Relaxed structures from a DFT study of these cases:
- C on O's site with added H near the interface of amorphous Al2O3 on amorphous InGa3Zn2O8
- C on O's site near the interface of amorphous Al2O3 on amorphous InGa3Zn2O8

They can include metastable forms and reference structures, such as a clean host or a free molecule. Learned potentials proposed many of the starting structures, and made any amorphous part.

A periodic cell (Al52CGa30In10O157Zn20, charge +2), relaxed in r2SCAN:
270
Lattice="11 0 0 0 11 0 0 0 25.3497" pbc="T T T"
Ga 8.43 3.802 0.147
O 7.848 9.362 0.268
O 0.38 9.877 0.291
In 2.573 3.839 0.369
Zn 7.299 0.275 0.56
Zn 3.69 0.632 0.707
O 5.619 7.131 0.712
Ga 5.692 5.212 0.945
Ga 9.63 9.1 0.888
O 8.998 5.383 1.061
Ga 3.533 7.29 1.052
O 5.872 3.187 1.201
In 0.013 6.166 1.173
O 1.595 7.668 1.232
O 3.769 5.332 1.334
O 9.114 2.715 1.497
Zn 0.049 2.865 1.622
O 0.501 0.989 1.722
O 3.105 2.295 1.71
O 3.421 10.061 1.797
Zn 1.565 9.632 1.887
O 9.095 10.469 2.161
O 6.349 0.42 2.255
O 0.823 4.489 2.315
O 9.92 7.761 2.268
Zn 8.362 6.369 2.62
Ga 6.104 2.17 2.677
O 6.044 5.431 2.847
O 4.026 7.72 2.858
Ga 10.419 0.347 3.063
Zn 8.866 3.549 3.136
O 7.321 7.917 3.075
Zn 4.296 4.612 3.227
In 7.387 9.952 3.378
Ga 2.887 1.986 3.487
Ga 5.718 7.192 3.461
Ga 3.988 9.849 3.526
O 0.5 9.814 3.589
O 4.686 2.701 3.89
Ga 10.702 8.111 3.903
O 7.331 2.585 4.011
O 0.957 6.762 3.979
Ga 1.21 4.866 4.067
O 9.007 5.171 4.068
O 3.004 0.346 4.196
O 10.021 1.77 4.188
Zn 2.778 7.21 4.36
O 5.576 9.715 4.417
O 1.753 2.952 4.547
O 3.14 5.248 4.671
O 8.565 10.64 4.991
O 3.156 8.905 5.121
Zn 1.739 10.276 5.136
Ga 8.321 1.472 5.185
O 5.44 7.184 5.318
Ga 5.542 2.64 5.59
O 9.967 8.024 5.557
Zn 10.839 2.775 5.697
O 0.486 4.685 5.796
In 8.123 4.765 5.865
O 6.111 4.348 6.022
Zn 4.699 5.698 6.142
Ga 4.912 8.852 6.072
O 6.672 1.298 6.202
O 8.938 2.799 6.412
Zn 10.742 6.385 6.443
In 2.379 3.864 6.503
O 0.578 10.298 6.621
O 4.045 2.554 6.727
In 8.929 9.445 6.68
O 4.59 10.493 7.023
O 6.892 9.107 7.217
O 9.084 5.842 7.289
O 0.949 2.5 7.411
O 1.274 7.084 7.41
Ga 6.38 10.899 7.459
O 3.539 5.237 7.633
Zn 1.377 0.627 7.681
Ga 0.783 8.784 7.718
O 4.334 8.037 7.845
O 8.532 0.209 8.079
Ga 4.299 1.826 8.393
In 7.924 2.313 8.358
O 10.049 8.93 8.419
Ga 3.814 9.831 8.639
Zn 2.782 6.953 8.706
O 2.978 0.66 8.801
O 5.987 1.212 8.77
C 6.74 4.213 8.798
Ga 4.811 4.724 8.925
O 2.038 9.313 8.923
Zn 9.361 5.222 9.055
In 6.046 7.951 9.125
Ga 0.318 2.749 9.181
O 9.604 3.3 9.432
O 7.376 5.087 9.391
O 0.13 0.865 9.546
O 4.171 3.157 9.675
Ga 9.43 0.021 9.769
O 1.508 3.997 9.821
O 5.342 9.808 9.768
O 4.75 6.302 9.902
Ga 9.514 8.06 9.954
O 7.781 7.579 10.057
O 10.265 6.429 10.238
Zn 1.751 10.968 10.299
O 8.131 1.154 10.539
Zn 6.195 0.386 10.623
O 2.259 6.928 10.736
Ga 2.854 3.273 10.931
O 9.799 9.608 10.995
In 0.773 5.463 11.263
O 2.895 9.848 11.313
O 2.232 1.649 11.461
In 9.107 2.681 11.693
Ga 4.198 6.435 11.72
Zn 7.688 6.356 11.687
O 10.919 3.644 12.049
O 3.419 4.658 12.031
Ga 2.133 8.372 11.983
O 5.184 1.144 12.086
O 8.133 4.541 12.115
O 5.912 7.044 12.249
Zn 3.604 0.172 12.527
O 10.197 1.086 12.79
Ga 0.983 1.441 12.847
O 8.401 7.896 12.913
Ga 9.768 9.147 12.861
O 0.534 8.328 12.977
O 3.404 7.527 13.053
O 0.706 5.669 13.34
Ga 6.121 1.934 13.427
Ga 6.63 8.295 13.477
O 1.91 10.988 13.525
O 7.971 2.168 13.596
O 5.947 3.75 13.657
O 6.499 10.098 13.739
Zn 4.073 4.185 13.764
Al 7.795 4.153 13.815
Al 0.137 4.084 13.852
O 1.345 2.775 13.993
Al 0.699 7.101 14.308
O 9.698 10.06 14.447
Ga 9.39 0.979 14.58
O 9.504 4.049 14.568
O 7.476 5.661 14.77
Al 3.728 7.546 14.878
O 4.177 5.741 15.017
O 5.488 1.407 15.125
O 5.756 7.648 15.063
O 3.396 9.348 15.122
Al 2.02 10.485 15.185
O 2.072 6.872 15.335
O 10.312 7.315 15.324
Al 6.446 10.882 15.295
O 3.282 3.461 15.501
Al 5.862 5.824 15.615
Al 8.752 6.534 15.731
O 10.542 1.932 15.844
Al 1.496 2.535 15.792
O 0.82 4.313 15.818
Al 2.516 5.17 15.85
O 8.042 0.413 15.89
O 2.321 0.983 16.042
Al 9.958 9.028 15.953
O 8.278 8.264 16.091
O 0.69 9.671 16.056
Al 4.789 2.743 16.176
Al 9.837 3.594 16.362
O 5.836 4.164 16.473
O 5.765 9.838 16.515
Al 6.615 8.253 16.73
Al 4.105 9.398 16.764
O 8.143 2.897 16.942
O 9.031 5.212 16.914
O 4.105 7.674 17.005
O 6.734 6.411 17.16
Al 7.364 4.446 17.35
Al 8.036 1.237 17.468
O 2.644 5.319 17.594
O 4.375 1.984 17.673
O 2.944 10.231 17.665
O 1.615 2.6 17.756
Al 1.191 9.643 17.79
Al 2.753 1.062 17.917
Al 2.94 6.991 18.142
O 10.277 9.142 18.129
O 10.396 3.498 18.18
O 6.615 0.643 18.33
O 1.488 7.98 18.253
Al 1.292 4.357 18.356
O 9.442 0.845 18.478
Al 0.004 1.837 18.541
O 6.934 8.571 18.458
O 0.979 0.245 18.588
O 0.221 5.749 18.605
Al 9.557 5.079 18.942
Al 7.346 6.872 18.918
Al 10.844 7.458 18.969
O 7.599 4.803 19.071
O 9.089 6.886 19.08
Al 5.222 1.585 19.211
Al 6.481 10.095 19.378
Al 9.558 10.281 19.354
O 3.484 0.966 19.683
O 4.832 9.374 19.656
O 3.577 6.815 19.762
O 6.067 2.932 20.124
O 2.03 4.249 20.051
O 6.081 6.472 20.103
O 8.063 10.088 20.231
O 0.577 1.925 20.254
Al 1.096 0.176 20.48
Al 6.265 4.722 20.503
O 5.818 0.482 20.628
Al 5.018 7.853 20.638
O 2.21 9.758 20.597
O 9.892 4.709 20.667
O 0.277 7.514 20.695
Al 3.885 10.494 20.67
Al 3.067 5.51 20.808
O 10.545 10.357 20.787
Al 1.461 3.038 21.225
O 4.495 4.621 21.389
Al 6.686 1.834 21.454
Al 0.161 5.827 21.528
Al 1.844 8.153 21.523
O 6.346 8.603 21.657
O 8.371 2.318 21.939
O 1.919 6.261 21.909
O 3.703 8.191 21.893
Al 7.738 9.558 21.891
O 7.314 4.865 22.014
Al 8.987 4.167 22.107
O 1.135 0.415 22.291
O 2.822 2.45 22.259
O 0.576 4.003 22.36
O 4.044 10.926 22.488
Al 4.264 3.399 22.645
Al 10.76 10.168 22.593
O 9.23 9.041 22.723
O 5.741 2.442 22.839
O 9.926 6.003 22.803
O 7.251 0.071 22.878
Al 2.619 0.824 23.041
O 0.965 8.831 23.05
Al 8.593 1.351 23.443
Al 6.707 5.761 23.417
O 5.128 6.37 23.454
Al 9.373 7.457 23.54
Al 4.322 7.884 23.482
Al 5.513 10.767 23.491
O 10.087 0.459 23.898
O 9.404 3.683 23.882
Al 0.157 3.974 24.023
O 7.701 7.101 24.053
O 5.467 9.128 24.177
O 4.172 3.48 24.422
O 2.266 0.547 24.717
Al 5.826 2.603 24.738
O 3.019 7.944 24.678
O 7.626 1.942 24.828
O 6.758 4.553 24.789
Al 1.204 8.367 24.781
O 5.31 0.814 24.936
O 0.682 2.598 25.037
O 1.055 5.155 24.977
O 10.394 7.708 24.983
Al 6.668 8.165 25.059
Al 0.535 0.73 25.205

A periodic cell (Al52CGa30In10O157Zn20, charge +3, net moment 1 μB), relaxed in r2SCAN:
270
Lattice="11 0 0 0 11 0 0 0 25.3497" pbc="T T T"
Ga 8.438 3.677 0.096
O 7.869 9.35 0.19
O 0.296 9.877 0.251
In 2.635 3.936 0.385
Zn 7.44 0.268 0.681
Zn 3.651 0.685 0.701
Ga 9.592 9.108 0.849
Ga 5.687 5.193 1.052
O 8.962 5.244 1.109
O 3.814 5.515 1.144
In 10.909 6.135 1.142
O 6.38 6.964 1.052
Ga 3.225 7.287 1.148
O 5.838 3.215 1.25
O 1.413 7.697 1.297
O 9.207 2.624 1.464
Zn 0.172 2.817 1.593
O 0.479 0.907 1.725
O 2.98 2.331 1.697
O 3.318 10.121 1.798
Zn 1.445 9.844 1.883
O 8.981 10.493 2.137
O 9.789 7.753 2.217
O 6.364 0.46 2.309
Zn 8.108 6.553 2.348
O 0.723 4.508 2.355
Ga 6.117 2.207 2.72
Zn 9.015 3.844 2.842
O 3.963 7.767 2.822
O 5.938 5.396 3.042
Ga 10.294 0.382 3.055
Ga 2.774 2.003 3.469
Ga 5.631 7.214 3.47
O 7.297 7.919 3.494
Ga 3.829 9.889 3.53
In 7.27 9.959 3.469
O 0.337 9.808 3.573
Ga 10.589 8.085 3.844
O 4.633 2.499 3.919
O 7.446 2.734 3.931
Zn 4.578 4.55 4.024
O 8.981 5.331 3.959
Ga 1.184 4.813 4.1
O 0.881 6.767 4.128
O 2.804 0.359 4.194
O 10.045 1.729 4.295
Zn 2.806 7.158 4.459
O 5.399 9.772 4.457
O 1.697 2.962 4.594
O 2.967 5.22 4.789
O 8.513 10.675 4.996
Ga 8.302 1.525 5.142
O 2.95 8.947 5.119
Zn 1.511 10.303 5.12
In 7.725 4.52 5.317
O 5.04 7.192 5.297
O 9.954 8.048 5.573
Ga 5.244 2.362 5.686
Zn 10.809 2.787 5.767
O 5.705 4.179 5.756
O 0.425 4.691 5.885
Ga 4.643 8.9 6.049
O 6.604 1.227 6.105
Zn 0.005 6.527 6.149
O 8.771 2.899 6.419
In 2.405 4.006 6.614
Zn 5.226 5.916 6.67
In 9.024 9.556 6.696
O 0.51 10.315 6.726
O 3.827 2.421 6.839
C 7.428 6.115 7.024
O 4.57 10.479 7.092
O 7.016 9.145 7.352
Ga 6.38 10.88 7.442
O 0.908 2.533 7.464
O 8.43 6.547 7.462
O 1.316 7.081 7.466
Zn 1.426 0.669 7.716
O 3.82 5.171 7.829
Ga 0.787 8.776 7.806
O 4.3 8.049 7.911
O 8.623 0.298 8.046
In 7.932 2.38 8.377
Ga 4.314 1.861 8.519
O 10.031 8.892 8.48
O 6.063 1.284 8.707
Zn 2.865 6.83 8.713
Ga 3.807 9.835 8.75
O 3.013 0.679 8.901
O 6.958 4.255 8.898
O 2.003 9.397 8.974
In 6.113 7.984 9.089
Ga 0.247 2.796 9.214
Ga 5.183 4.697 9.184
O 9.504 3.3 9.503
O 0.111 0.902 9.638
Ga 9.448 10.965 9.735
O 4.35 3.176 9.805
O 1.544 3.971 9.822
O 5.41 9.832 9.778
Zn 8.531 5.058 9.945
O 4.947 6.3 10.024
O 7.761 7.21 10.033
Ga 9.467 7.921 9.951
O 10.143 6.251 10.195
Zn 1.745 0.017 10.349
Zn 6.253 0.391 10.632
O 8.137 1.075 10.554
O 2.285 6.914 10.701
Ga 2.903 3.299 10.946
O 9.673 9.516 10.973
In 0.741 5.447 11.198
O 2.937 9.85 11.292
O 2.29 1.675 11.498
In 9.151 2.526 11.728
Ga 4.189 6.466 11.763
Ga 2.124 8.386 11.943
O 10.895 3.601 12.032
O 8.132 4.579 11.988
Zn 7.591 6.463 11.96
O 5.206 1.144 12.069
O 3.441 4.686 12.05
O 5.848 7.168 12.363
Zn 3.644 0.159 12.531
O 10.243 0.997 12.819
Ga 1.025 1.427 12.861
O 0.514 8.332 12.924
Ga 9.767 9.185 12.862
O 8.349 7.985 12.979
O 3.339 7.537 13.064
O 0.688 5.666 13.277
Ga 6.13 1.926 13.42
O 1.947 10.965 13.519
O 7.99 2.175 13.555
O 5.98 3.759 13.582
Ga 6.588 8.419 13.566
Al 0.141 4.083 13.83
Zn 4.107 4.195 13.775
Al 7.806 4.157 13.754
O 6.467 10.209 13.784
O 1.348 2.776 13.989
Al 0.699 7.096 14.257
O 9.496 4.058 14.523
O 9.701 10.049 14.479
Ga 9.421 0.95 14.622
O 7.477 5.684 14.706
Al 3.704 7.55 14.889
O 4.191 5.763 15.006
O 5.495 1.465 15.137
O 5.764 7.686 15.112
O 3.421 9.35 15.128
Al 2.044 10.482 15.19
O 2.052 6.862 15.314
O 10.316 7.311 15.281
Al 6.433 10.945 15.364
O 3.282 3.483 15.497
Al 5.874 5.852 15.611
Al 8.758 6.538 15.7
O 10.547 1.943 15.837
Al 1.495 2.542 15.792
O 0.804 4.319 15.788
Al 2.502 5.178 15.848
O 8.048 0.442 15.911
O 2.325 0.99 16.035
Al 9.983 9.007 15.977
O 0.714 9.657 16.05
O 8.297 8.261 16.097
Al 4.782 2.776 16.194
Al 9.843 3.61 16.349
O 5.849 4.185 16.449
O 5.775 9.854 16.555
Al 6.645 8.267 16.749
Al 4.118 9.383 16.776
O 8.149 2.912 16.942
O 9.035 5.22 16.883
O 4.085 7.662 17.012
O 6.753 6.414 17.157
Al 7.372 4.462 17.347
Al 8.049 1.262 17.493
O 2.642 5.318 17.592
O 4.37 2 17.678
O 2.956 10.229 17.66
O 1.618 2.604 17.75
Al 1.203 9.634 17.786
Al 2.751 1.057 17.915
O 10.275 9.134 18.108
O 10.395 3.492 18.173
Al 2.941 6.983 18.169
O 6.62 0.664 18.341
O 1.489 7.975 18.264
Al 1.318 4.348 18.385
O 9.451 0.839 18.487
Al 0.009 1.834 18.55
O 6.957 8.573 18.473
O 0.997 0.239 18.576
O 0.237 5.73 18.634
Al 7.359 6.866 18.93
Al 9.569 5.059 18.959
Al 10.855 7.444 18.986
O 7.604 4.8 19.073
O 9.104 6.869 19.092
Al 5.21 1.598 19.214
Al 6.487 10.103 19.378
Al 9.553 10.266 19.352
O 3.479 0.959 19.682
O 4.857 9.357 19.699
O 3.576 6.812 19.789
O 6.025 2.948 20.145
O 2.082 4.23 20.065
O 6.087 6.474 20.113
O 0.604 1.91 20.249
O 8.057 10.087 20.251
Al 1.136 0.153 20.469
Al 6.273 4.73 20.525
O 5.795 0.486 20.625
O 2.265 9.735 20.631
O 9.901 4.663 20.673
O 0.297 7.489 20.706
Al 5.027 7.845 20.69
Al 3.933 10.514 20.695
Al 3.082 5.511 20.849
O 10.579 10.33 20.754
Al 1.501 3.003 21.228
Al 6.657 1.832 21.465
O 4.519 4.682 21.5
Al 0.188 5.782 21.526
Al 1.863 8.127 21.549
O 6.339 8.569 21.734
O 8.343 2.293 21.934
O 1.922 6.241 21.939
Al 7.728 9.539 21.913
O 7.304 4.862 22.033
O 3.726 8.089 21.98
Al 8.976 4.15 22.108
O 2.861 2.397 22.244
O 1.149 0.399 22.279
O 0.637 3.983 22.36
O 4.077 10.874 22.534
Al 10.764 10.156 22.56
Al 4.269 3.369 22.665
O 9.25 9.028 22.685
O 9.962 5.952 22.795
O 7.229 0.035 22.905
O 5.746 2.428 22.859
O 0.957 8.821 23.048
Al 2.635 0.777 23.05
Al 8.561 1.303 23.425
Al 6.719 5.707 23.489
Al 9.41 7.433 23.473
Al 4.297 7.894 23.606
Al 5.521 10.727 23.598
O 10.075 0.446 23.851
O 9.425 3.643 23.85
O 5.222 6.462 23.855
Al 0.177 3.941 24.011
O 7.768 7.054 23.976
O 5.457 9.094 24.327
O 4.165 3.458 24.43
O 2.232 0.489 24.712
Al 5.827 2.61 24.761
O 6.766 4.439 24.783
O 2.946 7.983 24.762
Al 1.129 8.384 24.788
O 7.635 1.89 24.851
O 5.28 0.84 24.978
O 0.678 2.561 25.014
O 1.034 5.128 25.005
O 10.375 7.669 24.956
Al 6.74 8.055 25.042
Al 0.496 0.724 25.146

A periodic cell (Al52CGa30In10O157Zn20, charge +3, net moment 1 μB), relaxed in r2SCAN:
270
Lattice="11 0 0 0 11 0 0 0 25.3497" pbc="T T T"
Ga 8.412 3.807 0.145
O 7.819 9.368 0.291
O 0.358 9.891 0.302
In 2.565 3.858 0.351
Zn 7.267 0.287 0.564
Zn 3.671 0.645 0.71
O 5.61 7.146 0.737
Ga 9.607 9.121 0.891
Ga 5.678 5.228 0.96
O 8.97 5.393 1.065
Ga 3.512 7.303 1.067
O 5.852 3.21 1.208
In 10.983 6.185 1.166
O 1.573 7.681 1.246
O 3.748 5.347 1.341
O 9.112 2.722 1.491
Zn 0.048 2.886 1.611
O 0.486 1.006 1.74
O 3.075 2.317 1.703
O 3.388 10.084 1.816
Zn 1.535 9.645 1.898
O 9.067 10.493 2.163
O 6.318 0.447 2.265
O 0.775 4.52 2.326
O 9.889 7.781 2.277
Zn 8.327 6.392 2.602
Ga 6.078 2.198 2.685
O 6.007 5.448 2.878
O 3.995 7.734 2.88
Ga 10.382 0.376 3.068
Zn 8.862 3.57 3.115
O 7.303 7.918 3.148
Zn 4.248 4.634 3.23
In 7.346 9.963 3.358
Ga 2.837 2.006 3.472
Ga 5.683 7.208 3.497
Ga 3.954 9.88 3.541
O 0.458 9.833 3.6
O 4.642 2.716 3.886
Ga 10.662 8.133 3.913
O 7.316 2.631 4.009
O 0.917 6.789 4.023
Ga 1.137 4.896 4.074
O 9.007 5.194 4.054
O 2.979 0.382 4.215
O 9.978 1.787 4.221
Zn 2.743 7.237 4.374
O 5.541 9.726 4.426
O 1.703 2.974 4.542
O 3.095 5.262 4.693
O 8.515 10.654 4.976
O 3.11 8.937 5.148
Zn 1.692 10.312 5.123
Ga 8.267 1.485 5.18
O 5.381 7.209 5.36
Ga 5.483 2.64 5.579
O 9.95 8.059 5.593
Zn 10.793 2.774 5.726
O 0.417 4.697 5.81
In 8.048 4.768 5.792
O 6.053 4.343 5.995
Zn 4.663 5.687 6.141
Ga 4.865 8.891 6.084
O 6.608 1.29 6.16
O 8.862 2.811 6.455
In 2.332 3.892 6.464
Zn 10.658 6.382 6.465
In 8.827 9.442 6.646
O 0.525 10.434 6.607
O 4.01 2.622 6.761
O 4.563 10.544 7.037
O 6.819 9.12 7.225
O 8.962 5.841 7.274
O 0.947 2.521 7.42
O 1.123 7.192 7.431
Ga 6.351 10.946 7.475
O 3.403 5.348 7.608
Zn 1.481 0.665 7.678
Ga 0.666 8.908 7.658
O 4.265 8.094 7.923
O 8.482 0.192 8.032
Ga 4.341 1.96 8.429
In 8.038 2.264 8.413
O 9.957 9.042 8.475
O 6.251 5.1 8.61
Ga 3.818 9.918 8.665
O 6.049 1.363 8.757
C 7.224 4.443 8.838
Zn 2.568 7.233 8.757
O 1.995 9.442 8.823
O 3.044 0.767 8.866
Ga 4.315 4.996 9.122
Zn 9.117 5.236 9.078
In 6.018 8 9.117
Ga 0.36 2.755 9.2
O 9.648 3.309 9.436
O 0.144 0.859 9.549
O 4.275 3.298 9.737
O 5.423 9.914 9.713
Ga 9.48 10.922 9.683
O 1.587 3.978 9.854
O 7.741 7.338 9.933
Ga 9.447 8.017 9.957
O 4.618 6.479 10.088
O 10.143 6.361 10.222
Zn 1.759 10.991 10.311
O 8.203 1.129 10.479
Zn 6.269 0.448 10.618
O 1.976 7.011 10.653
Ga 2.892 3.262 11.016
O 9.731 9.556 10.999
In 0.691 5.45 11.241
O 2.922 9.812 11.248
O 2.282 1.631 11.49
In 9.158 2.615 11.712
Zn 7.785 6.335 11.755
Ga 4.35 6.412 11.933
O 10.946 3.613 12.049
Ga 2.118 8.351 11.95
O 5.212 1.131 12.077
O 8.142 4.484 12.076
O 3.468 4.675 12.076
O 6.03 7.008 12.357
Zn 3.652 0.106 12.505
O 10.241 1.032 12.802
Ga 1.025 1.402 12.879
O 8.456 7.892 12.905
Ga 9.811 9.162 12.879
O 3.413 7.545 13.043
O 0.558 8.351 13.007
O 0.667 5.676 13.321
Ga 6.144 1.903 13.438
O 1.965 10.944 13.514
O 7.997 2.127 13.579
O 5.973 3.725 13.639
Ga 6.72 8.298 13.562
Zn 4.096 4.126 13.81
Al 7.812 4.131 13.803
O 6.533 10.098 13.765
Al 0.161 4.076 13.868
O 1.378 2.762 13.989
Al 0.695 7.096 14.313
O 9.701 10.047 14.474
Ga 9.405 0.955 14.604
O 9.511 4.02 14.554
O 7.495 5.653 14.752
Al 3.738 7.547 14.907
O 4.2 5.739 14.995
O 5.501 1.399 15.134
O 5.774 7.645 15.09
O 3.428 9.342 15.134
Al 2.048 10.468 15.192
O 2.084 6.855 15.314
O 10.323 7.304 15.349
Al 6.46 10.876 15.327
O 3.299 3.454 15.517
Al 5.882 5.817 15.616
Al 8.76 6.523 15.744
O 10.556 1.926 15.841
Al 1.503 2.526 15.8
O 0.832 4.309 15.782
Al 2.523 5.163 15.849
O 8.053 0.408 15.911
O 2.331 0.976 16.037
Al 9.973 9.016 15.991
O 8.278 8.257 16.079
O 0.712 9.658 16.053
Al 4.803 2.729 16.197
Al 9.829 3.576 16.364
O 5.848 4.156 16.465
O 5.778 9.827 16.538
Al 6.63 8.242 16.751
Al 4.12 9.387 16.789
O 8.142 2.886 16.946
O 9.035 5.193 16.91
O 4.094 7.657 17
O 6.752 6.397 17.162
Al 7.369 4.436 17.361
Al 8.035 1.231 17.49
O 2.643 5.311 17.591
O 4.378 1.974 17.685
O 2.947 10.226 17.665
O 1.619 2.598 17.751
Al 1.2 9.639 17.791
Al 2.754 1.055 17.925
O 10.268 9.139 18.104
O 10.399 3.489 18.177
Al 2.935 6.98 18.151
O 6.612 0.635 18.342
O 1.484 7.975 18.253
Al 1.302 4.348 18.373
O 9.447 0.84 18.484
Al 0.005 1.831 18.545
O 6.942 8.555 18.475
O 0.982 0.242 18.585
O 0.228 5.737 18.61
Al 9.564 5.067 18.949
Al 7.351 6.854 18.935
Al 10.847 7.446 18.971
O 7.603 4.795 19.079
O 9.096 6.875 19.071
Al 5.218 1.574 19.226
Al 6.478 10.083 19.393
Al 9.556 10.274 19.353
O 4.823 9.366 19.647
O 3.478 0.958 19.689
O 3.574 6.807 19.766
O 6.062 2.922 20.135
O 2.036 4.243 20.06
O 6.076 6.462 20.107
O 8.064 10.092 20.235
O 0.579 1.923 20.254
Al 1.097 0.172 20.482
Al 6.255 4.713 20.515
O 5.808 0.469 20.638
Al 5.013 7.847 20.639
O 2.206 9.752 20.599
O 9.888 4.708 20.676
O 0.272 7.51 20.697
Al 3.882 10.484 20.677
Al 3.064 5.509 20.821
O 10.548 10.346 20.781
Al 1.456 3.034 21.234
O 4.492 4.621 21.4
Al 6.68 1.82 21.467
Al 0.156 5.827 21.54
Al 1.836 8.153 21.529
O 6.344 8.608 21.642
O 8.364 2.319 21.942
O 1.914 6.263 21.918
O 3.698 8.193 21.895
Al 7.732 9.566 21.896
O 7.304 4.867 22.022
Al 8.972 4.162 22.108
O 1.124 0.416 22.291
O 2.815 2.446 22.265
O 0.575 4.007 22.365
O 4.032 10.924 22.495
Al 4.257 3.392 22.645
Al 10.751 10.171 22.593
O 9.222 9.05 22.73
O 5.731 2.435 22.846
O 9.925 6.006 22.817
O 7.24 0.082 22.881
Al 2.607 0.82 23.047
O 0.955 8.835 23.056
Al 6.695 5.768 23.423
Al 8.587 1.364 23.453
O 5.119 6.385 23.474
Al 9.363 7.463 23.543
Al 4.304 7.894 23.49
Al 5.501 10.779 23.498
O 10.078 0.467 23.903
O 9.391 3.681 23.883
Al 0.142 3.984 24.024
O 7.69 7.11 24.057
O 5.456 9.136 24.176
O 4.165 3.49 24.421
O 2.249 0.548 24.722
Al 5.814 2.616 24.743
O 3.005 7.958 24.692
O 7.611 1.952 24.836
O 6.742 4.562 24.796
Al 1.19 8.382 24.789
O 5.297 0.823 24.948
O 0.673 2.608 25.037
O 1.035 5.165 24.983
O 10.375 7.724 24.993
Al 6.65 8.169 25.059
Al 0.519 0.741 25.21
